Computed values

| Compound | Space group | Theory | Net moment [μB per atom] |
|---|---|---|---|
| LaNiPt4 | P6/mmm | r²SCAN | 0.08 |